{"compound": "gas-phase ion-pair formation e⁻ + ReO3(OMe) → ReO3⁻ + OCH3⁺ (rearranged) + e⁻", "method": "r²SCAN-D4//ωB97X-D3(BJ)", "remark": "not checked against measurements", "thermodynamic energy threshold E_thr at 0 K [eV]": 8.44}
{"compound": "e + Mo(SiH3)F5 → SiH3 + MoF5+ + 2e (dissociative ionization, gas phase)", "method": "PBE0-D3(BJ)//ωB97X-D3(BJ)", "remark": "not checked against measurements", "thermodynamic energy threshold E_thr at 0 K [eV]": 10.96}
{"compound": "gas-phase ion-pair formation e⁻ + NsBu2 → CH3CHNCH(CH3)CH2CH3⁺ + C2H5⁻ + e⁻", "system": "parent molecule: di-sec-butylaminyl radical", "method": "CCSD(T)//ωB97X-D3(BJ)", "remark": "not checked against measurements", "thermodynamic energy threshold E_thr at 0 K [eV]": 9.50}
{"compound": "electron-induced dipolar dissociation of gaseous C4F10 into F⁻ and rearranged CF3CFCF2CF3⁺", "system": "parent molecule: decafluorobutane", "method": "PBE0-D3(BJ)//ωB97X-D3(BJ)", "remark": "not checked against measurements", "thermodynamic energy threshold E_thr at 0 K [eV]": 11.00}
{"compound": "the gas-phase dissociative ionization e⁻ + TaMe5 → TaMe4⁺ + CH3 + 2 e⁻", "method": "PBE0-D3(BJ)//ωB97X-D3(BJ)", "remark": "not checked against measurements", "thermodynamic energy threshold E_thr at 0 K [eV]": 7.91}
{"compound": "gas-phase dissociative electron attachment e⁻ + AlMePh → AlPh⁻ + CH3", "method": "ωB97M-V//ωB97X-D3(BJ)", "remark": "not checked against measurements", "thermodynamic energy threshold E_thr at 0 K [eV]": 1.63}
{"compound": "the gas-phase dissociative ionization e⁻ + Al(EtCp) → Al + EtCp⁺ + 2 e⁻", "method": "B2GP-PLYP-D3(BJ)//ωB97X-D3(BJ)", "remark": "not checked against measurements; a ground state's spin is unsure", "thermodynamic energy threshold E_thr at 0 K [eV]": 11.74}
{"compound": "gas-phase dissociative ionization e⁻ + GaMe(nBu) → Ga(nBu)⁺ + CH3 + 2 e⁻", "method": "CCSD(T)//ωB97X-D3(BJ)", "remark": "not checked against measurements", "thermodynamic energy threshold E_thr at 0 K [eV]": 8.73}
{"compound": "the gas-phase dissociative electron attachment e⁻ + SiMeI2 → SiI2 + CH3⁻", "method": "B2GP-PLYP-D3(BJ)//ωB97X-D3(BJ)", "remark": "not checked against measurements", "thermodynamic energy threshold E_thr at 0 K [eV]": 2.16}
{"compound": "the gas-phase dissociative ionization e⁻ + Ga(C5Me5)Me → GaMe + C5Me5⁺ + 2 e⁻", "method": "r²SCAN-D4//ωB97X-D3(BJ)", "remark": "not checked against measurements", "thermodynamic energy threshold E_thr at 0 K [eV]": 7.75}
{"compound": "gas-phase dissociative electron attachment e⁻ + GeH3(iBu) → GeH2(iBu) + H⁻", "method": "ωB97M-V//ωB97X-D3(BJ)", "remark": "not checked against measurements", "thermodynamic energy threshold E_thr at 0 K [eV]": 2.79}
{"compound": "e + Ir(CO)4 → CO + Ir(CO)3+ + 2e (dissociative ionization, gas phase)", "method": "PBE0-D3(BJ)//ωB97X-D3(BJ)", "remark": "not checked against measurements", "thermodynamic energy threshold E_thr at 0 K [eV]": 9.34}